We ran r2SCAN+rVV10 with HSE06 band edges on a palladium substitutional on molybdenum in hexagonal molybdenum(IV) telluride (remark: not converged with the cell's size; less sure for a partly filled d or f shell; a charge may not be stable) and found that its double donor level (+/2+) above Ev is 0.22 eV and its double donor level (+/2+) below Ec is 0.97 eV.